DFT results

* mitrofanovite Pt3Te4 in R-3m: r²SCAN resistivity rise at 300 K 0.35 % per K, resistivity at 77 K 3.7 μΩ cm, resistivity of 8nm wire along best of three axes at 300 K 32 μΩ cm, current weighted mean free path at 300 K 12 nm, Drude lifetime at 300 K 15 fs, electronic thermal conductivity by Wiedemann Franz at 300 K 39 W/(m K)
* MgNi2Sn in No. 225: r²SCAN resistivity rise at 300 K 0.35 % per K, resistivity at 77 K 1.6 μΩ cm, resistivity of 8nm wire along best of three axes at 300 K 21 μΩ cm, current weighted mean free path at 300 K 13 nm, Drude lifetime at 300 K 13 fs, electronic thermal conductivity by Wiedemann Franz at 300 K 86 W/(m K)
* CsCl-type CaPd: r²SCAN resistivity rise at 300 K 0.35 % per K, resistivity at 77 K 1.5 μΩ cm, resistivity of 8nm wire along best of three axes at 300 K 19 μΩ cm, current weighted mean free path at 300 K 24 nm, Drude lifetime at 300 K 29 fs, electronic thermal conductivity by Wiedemann Franz at 300 K 100 W/(m K)
* YNiGe in No. 62: r²SCAN resistivity rise at 300 K 0.36 % per K, resistivity at 77 K 6.5 μΩ cm, resistivity of 8nm wire along best of three axes at 300 K 39 μΩ cm, current weighted mean free path at 300 K 4.9 nm, Drude lifetime at 300 K 9.6 fs, electronic thermal conductivity by Wiedemann Franz at 300 K 19 W/(m K)
* Mo2Ga2C in No. 194: r²SCAN resistivity rise at 300 K 0.41 % per K, resistivity at 77 K 3.4 μΩ cm, resistivity of 8nm wire along best of three axes at 300 K 29 μΩ cm, current weighted mean free path at 300 K 6.5 nm, Drude lifetime at 300 K 14 fs, electronic thermal conductivity by Wiedemann Franz at 300 K 27 W/(m K)
* HfGeS in P4/nmm: PBEsol with spin–orbit coupling resistivity rise at 300 K 0.37 % per K, resistivity at 77 K 2.9 μΩ cm, resistivity of 8nm wire along best of three axes at 300 K 51 μΩ cm, current weighted mean free path at 300 K 16 nm, Drude lifetime at 300 K 24 fs, electronic thermal conductivity by Wiedemann Franz at 300 K 33 W/(m K)
* CrB-type YGe: r²SCAN resistivity rise at 300 K 0.36 % per K, resistivity at 77 K 4.4 μΩ cm, resistivity of 8nm wire along best of three axes at 300 K 20 μΩ cm, current weighted mean free path at 300 K 7.5 nm, Drude lifetime at 300 K 12 fs, electronic thermal conductivity by Wiedemann Franz at 300 K 26 W/(m K)
* Y2HfN3 in P-3m1: r²SCAN resistivity rise at 300 K 0.47 % per K, resistivity at 77 K 1.1 μΩ cm, resistivity of 8nm wire along best of three axes at 300 K 33 μΩ cm, current weighted mean free path at 300 K 11 nm, Drude lifetime at 300 K 12 fs, electronic thermal conductivity by Wiedemann Franz at 300 K 47 W/(m K)
* LaNi in No. 63: r²SCAN resistivity rise at 300 K 0.34 % per K, resistivity at 77 K 9.4 μΩ cm, resistivity of 8nm wire along best of three axes at 300 K 38 μΩ cm, current weighted mean free path at 300 K 2.9 nm, Drude lifetime at 300 K 5.6 fs, electronic thermal conductivity by Wiedemann Franz at 300 K 17 W/(m K)
* FeB-type YNi: r²SCAN resistivity rise at 300 K 0.35 % per K, resistivity at 77 K 6.4 μΩ cm, resistivity of 8nm wire along best of three axes at 300 K 40 μΩ cm, current weighted mean free path at 300 K 4.8 nm, Drude lifetime at 300 K 11 fs, electronic thermal conductivity by Wiedemann Franz at 300 K 21 W/(m K)
* SrPdP in No. 194: r²SCAN resistivity rise at 300 K 0.36 % per K, resistivity at 77 K 4.4 μΩ cm, resistivity of 8nm wire along best of three axes at 300 K 27 μΩ cm, current weighted mean free path at 300 K 7.0 nm, Drude lifetime at 300 K 8.2 fs, electronic thermal conductivity by Wiedemann Franz at 300 K 28 W/(m K)
* monoclinic CoGe in No. 12: r²SCAN resistivity rise at 300 K 0.37 % per K, resistivity at 77 K 2.2 μΩ cm, resistivity of 8nm wire along best of three axes at 300 K 9.4 μΩ cm, current weighted mean free path at 300 K 8.0 nm, Drude lifetime at 300 K 17 fs, electronic thermal conductivity by Wiedemann Franz at 300 K 49 W/(m K)